First-principles data

[r2SCAN] Al₂As₄Ba₂Ca in C2/m: calculated smallest direct gap = 0.663 eV
[HSE06] As₂Fe₃ in P-3m1 (remark: doubtful: the cell isn't fully relaxed): net magnetic moment = 2.0 μB per atom